First-principles data

Calculations on lead at the vanadium position (Pb_V) in paramontroseite VO₂ (substitution level 1/8) with DFT-PBEsol yield a density of states within about 0.4 eV of the Fermi level of 0.471 states/eV per atom, a spin polarisation near the Fermi level of 68.36 %, a net spin moment of the cell of 5 μB and a largest spin moment on one atom of 0.824 μB. With HSE06+D3(BJ), we obtain for a neutral interstitial fluorine atom (Fᵢ) in CdSn₃Zn₂O₆ (Cm, No. 8) (24-atom supercell) a calculated widest gap near the Fermi level of 2.133 eV and a calculated gap between filled and empty levels of 0.000 eV. With hybrid DFT (HSE06), we obtain for arsenic at the sulfur position (As_S) (6-fold site) in RbKAu₂S₂ (Amm2, No. 38) (substitution level 1/8) a substitution energy of 1.6 eV. Calculations on Sc₂SbBi (R3̄m, No. 166) with rev-vdW-DF2 yield a density of states within about 0.4 eV of the Fermi level of 0.227 states/eV per atom. With vdW-DF-C09, we obtain for Hf₅SnSb₂ (I4/mcm, No. 140) (remark: doubtful: it includes the strain energy of another functional's geometry) a formation energy of -0.5 eV per atom. With hybrid DFT (HSE06), we obtain for Ag₂InGaSe₂Te₂ (C2, No. 5) a calculated widest gap near the Fermi level of 1.166 eV and a calculated gap between filled and empty levels of 1.166 eV. With DFT (r2SCAN), we obtain for LiAg₃Cl₄ (I4̄2m, No. 121) a volume of 25 Å³ per atom. Calculations on ZrRu₂Si₂ (I4/mmm, No. 139) with DFT (r2SCAN) yield a formation energy of -0.8 eV per atom. Calculations on neutral germanium on the selenium site (Ge_Se) in Ge₄SSeTe₂ (R3m, No. 160) (32-atom host supercell, chemical potentials taken from the elemental phases) with optB86b-vdW (remark: doubtful: it includes the strain energy of another functional's geometry) yield a formation energy of 1.3 eV. Calculations on oxygen at the sulfur position (O_S) (site 2 of 3) in LaS₂ (Pnma, No. 62) (substitution level 1/32) with DFT (r2SCAN) yield a lattice constant a of 8.194 Å, a lattice constant b of 16.39 Å, a lattice constant c of 4.152 Å, a mean distance from the doped site to its nearest neighbour of 1.692 Å and a change in volume per atom of -0.422 %. With AM05, we obtain for a neutral silicon vacancy (V_Si) (4-fold site) in HfTiNi₂Si₂ (R3m, No. 160) (24-atom host supercell, chemical potentials taken from the elemental phases) (remark: doubtful: it includes the strain energy of another functional's geometry) a formation energy of 4.8 eV. With HSEsol, we obtain for the (010) surface of TlF3 (Pnma) (10.6 Å film) a calculated band gap of 3.4 eV. With optPBE-vdW, we obtain for a neutral nitrogen vacancy (V_N) in LaHfNO₂ (I2₁2₁2₁, No. 24) (30-atom host supercell, chemical potentials taken from the elemental phases) (remark: doubtful: it includes the strain energy of another functional's geometry) a formation energy of 4.5 eV. With DFT (r2SCAN), we obtain for neutral aluminum on the antimony site (Al_Sb) (site 6 of 7) in Ga₅Al₂Sb₇ (R3m, No. 160) (42-atom supercell) a mean outward shift of the defect site's first shell of neighbours of -0.126 Å and a largest shift of a host atom of 0.156 Å. With SCAN, we obtain for Al4PAs2Sb (I-4) (remark: doubtful: it includes the strain energy of another functional's geometry) a formation energy of -0.5 eV per atom. Calculations on TlMnAsI₆ (P312, No. 149) with DFT-PBEsol (remark: without LO-TO splitting) yield a highest zone-center phonon frequency of 176 cm⁻¹.